Simulation summary

Formula  Case  Theory  Remark  ΔE_ads for the molecularly adsorbed state (negative = stable) [eV]
amorphous SiO2 with 4.1 OH per nm²  diethyl sulfide adsorbed, 1.45 nm² cell  r2SCAN+rVV10  not checked against measurements; one patch of a glass that a learned potential made; the slab has a lower form  -0.97